DFT results

1. Cd3PCl3 in Pm, As substituting for P, 1 in 4: HSE06 (remark: doubtful: it includes the strain energy of another functional's geometry) energy of substitution 0.0 eV